{"compound": "BaIr2Al2", "space_group": "I4/mmm", "method": "DFT-r2SCAN", "average volume per atom [Å³ per atom]": 21}
{"compound": "Cs2NaLuCl6", "space_group": "P-3m1", "method": "G0W0 with spin-orbit coupling", "calculated Eg [eV]": 8.4}
{"compound": "LiBaAlAs2", "space_group": "I-4m2", "method": "DFT-HSE06", "calculated direct band gap [eV]": 1.41}
{"compound": "SrSi6ON8", "space_group": "Imm2", "method": "DFT-r2SCAN", "net magnetic moment μ [μB/atom]": 0.0}
{"compound": "Li2AlRhS4", "space_group": "P2/c", "method": "DFT-r2SCAN", "net magnetic moment μ [μB/atom]": 0.0}
{"compound": "Lu3Mg2CrS8", "space_group": "R-3m", "method": "DFT-r2SCAN", "average volume per atom [Å³ per atom]": 22}
{"compound": "SiO2N", "space_group": "I41/amd", "method": "G₀W₀@r2SCAN", "minimum over k of Ec(k) − Ev(k) in r2SCAN-based G0W0 [eV]": 10.97, "energy of the minimum direct gap above Eg in r²SCAN-based G₀W₀ [eV]": 0.00}
{"compound": "Rb2ZrBr6", "space_group": "Fm-3m", "method": "DFT-r2SCAN", "theoretical density [g/cm^3]": 3.94, "energy above the convex hull of competing phases [meV per atom]": -70, "cohesive energy per atom [eV/atom]": 3.55}